Computed values

Within rev-vdW-DF2, Ag substituting for Ti in B2 TiRu (space group Pm-3m) (1 in 16) (remark: doubtful: it includes the strain energy of another functional's geometry) is found to have a substitution energy of 2.8 eV. Within r2SCAN+SOC, the (100) surface of Ca2Au2Al (space group C2/c) (19.7 Å film) is found to have a density of states within about 0.2 eV of the Fermi level of 0.515 states/eV per atom.